First-principles data

We ran HSE06 hybrid DFT on TiCuLa2O6 (space group P2_1/m) and found that its net magnetic moment μ is 0.0 μB per atom. We ran r2SCAN meta-GGA on Mn2VLa (space group P4/nmm) (remark: the magnetic order is undecided) and found that its net magnetic moment μ is 0.3 μB per atom. We ran r2SCAN meta-GGA on Ga4Ru3Co (space group P4/mmm) and found that its net magnetic moment μ is 0.0 μB per atom. We ran HSE06 hybrid DFT on V2Mg4CuO10 (space group P1) and found that its net magnetic moment μ is 0.1 μB per atom. We ran r2SCAN+rVV10 on 2H-NbSe2 (remark: the magnetic order is undecided) and found that its net magnetic moment μ is 0.3 μB per atom. We ran r2SCAN+U on CrMnBaO6 (space group P2_1/m) and found that its net magnetic moment μ is 0.0 μB per atom. We ran r2SCAN meta-GGA on InB (space group P-3m1) and found that its net magnetic moment μ is 0.0 μB per atom. When Cu2Y2O5 (space group P2_1/m) is calculated with r2SCAN+U, the net magnetic moment μ is 0.0 μB per atom. We ran r2SCAN meta-GGA on delta-AlO2H (space group Pmn2_1) and found that its net magnetic moment μ is 0.0 μB per atom. When Cu3Au-type SnPt3 is calculated with r2SCAN meta-GGA, the net magnetic moment μ is 0.0 μB per atom. When Ti2SiC (space group P63/mmc) is calculated with r2SCAN meta-GGA, the net magnetic moment μ is 0.0 μB per atom. When AlAgSiS4 (space group I-4) is calculated with r2SCAN meta-GGA, the net magnetic moment μ is 0.0 μB per atom. When V2LaBaO6 (space group P4/nmm) is calculated with r2SCAN+U, the net magnetic moment μ is 0.0 μB per atom. We ran r2SCAN+rVV10 on Cs4SnTe4 (space group P-43m) and found that its net magnetic moment μ is 0.0 μB per atom. We ran r2SCAN+U on Pt2CrTiO6 (space group Pm) and found that its net magnetic moment μ is 0.0 μB per atom. We ran r2SCAN meta-GGA on Pd2AuGaO5 (space group Amm2) and found that its net magnetic moment μ is 0.0 μB per atom. We ran r2SCAN meta-GGA on Zr2SiN4 (space group Fddd) and found that its net magnetic moment μ is 0.0 μB per atom. We ran r2SCAN meta-GGA on Cr3V2Si (space group P-3m1) and found that its net magnetic moment μ is 0.7 μB per atom. We ran r2SCAN meta-GGA on Ni3Ba3As4 (space group C2) and found that its net magnetic moment μ is 0.0 μB per atom. When In2Ge3Sb2 (space group Pc) is calculated with HSE06+D3, the net magnetic moment μ is 0.0 μB per atom. We ran HSE06 hybrid DFT on HfNpPa2Bi2O12 (space group C2/m) (remark: the magnetic order is undecided) and found that its net magnetic moment μ is 0.0 μB per atom. We ran r2SCAN meta-GGA on Co4Sc2H (space group R3m) and found that its net magnetic moment μ is 0.6 μB per atom. When La3Ca2Ge5 (space group C2/m) is calculated with r2SCAN meta-GGA, the net magnetic moment μ is 0.0 μB per atom. We ran r2SCAN meta-GGA on MoHf3N6 (space group Ibca) and found that its net magnetic moment μ is 0.0 μB per atom.